DFT results

## tetragonal PbTiSr₂O₆ (P4/mmm)
SevenNet-l3i5 (machine-learned potential) results
elastic constant C44: 63.00 GPa

## Sr2RhO4 (I4/mmm)
DFT (PBE) results
magnetic moment: 0.11 μB per atom